Simulation summary

vacant O site with nitrogen introduced, located close to where amorphous Al₂O₃ meets the (001) face of bixbyite In₂O₃, 2.4 Å away from interface 1, within the bixbyite In₂O₃ | TASK (remark: one site in one model; shallow levels aren't counted) | lowest-energy charge state when the Fermi level lies at the valence band edge of bixbyite In₂O₃: 3 e | q_stable (E_F = E_CBM of bixbyite In₂O₃): -1 e
*CH₂OH → *HCHO + *H on theta-CuAl₂(001) (Al-terminated) | rev-vdW-DF2 (remark: not checked against measurements) | Δ_rE for separately adsorbed species: -1.07 eV